Computed values

Compound	Case	Functional	Remark	Result
Si<sub>2</sub>H<sub>6</sub> on Si(100)-(2×1) with each dimer atom capped by a single F	coverage 0.85 per nm², reacted: split into SiH4 (unbound) and SiH2F (with F from the surface, on Si), 1 Si-Si and 1 Si-H bonds opened and 1 Si-H bond formed	RPBE-D3//r²SCAN+rVV10	not checked against measurements; other products may be lower	reactive adsorption energy relative to the gas-phase molecule (negative = exothermic) -0.65 eV
amorphous InGaZnO4 with 6.9 OH per nm²	Cl atom (bonded to Ti; accepting an H bond from O; one of 3 alike) of intact adsorbed TiCl4, coverage 0.86 per nm²	PBEsol ΔSCF on r²SCAN+rVV10 geometries	its lab check passed, but had no case like this; one small patch, and a learned potential made the glass; the surface is metastable, as it has a lower form; a bond of the surface opens	BE(Cl 2p3/2) relative to E<sub>vac</sub> of the surface prior to adsorption (single-line experimental calibration) 203.48 eV